* full-Heusler Co$_2$TiGa, (210) face: r2SCAN surface formation energy 2.66 J/m2
* orthorhombic zinc germanium nitride, V$_{\mathrm{Zn}}^{×}$ defect: r2SCAN with the RPA's correction zinc vacancy energy E$_{vac}$ with the random-phase approximation (RPA) correction 6.10 eV
* Nb$_5$Os (Cmmm), (001) face: r2SCAN (remark: on the Nb side of (001), with the saddle 1.70 eV below the gas) ΔE‡_diss from N$_2$(g) (r²SCAN) 0.00 eV
* MgFe$_2$O$_4$ (magnesium ferrite) (Imma), (110) face: r2SCAN+U+rVV10 valence band maximum below the vacuum level 5.38 eV
* ScGeTe$_3$ (R-3): r2SCANh enthalpy of formation -0.82 eV atom⁻¹
* Ca$_3$Ag$_8$ (Im-3m): r2SCAN bulk modulus B$_0$ 56 GPa
* BiScSe$_3$ (Pnma): r2SCAN bulk modulus B$_0$ 33 GPa
* Hf3TiC4 (R-3m): r2SCAN net magnetization 0.00 μB per atom
* CaHo$_2$Te$_2$Se$_2$ (P2/m), (10-1) face: r2SCAN+rVV10 surface formation energy 0.61 J/m2
* Ti$_4$TaMo (C2/m): r2SCAN modulus of rigidity 53 GPa, modulus of elasticity 142 GPa
* LaMn$_6$Sn$_2$Ge$_4$ (P6/mmm): r2SCAN modulus of rigidity 48 GPa, modulus of elasticity 118 GPa
* InSiTe$_3$ (P-31m), Ga$_{\mathrm{Te}}$ defect: the study of a defect in HSE06 (with r2SCAN+rVV10's lattice and size correction) HSE06 donor charge transition level below the conduction band minimum 0.29 eV, acceptor transition level of the defect above the valence band maximum (HSE06) 0.73 eV, HSE06 energy separation between the deepest defect level and the nearest band edge 0.29 eV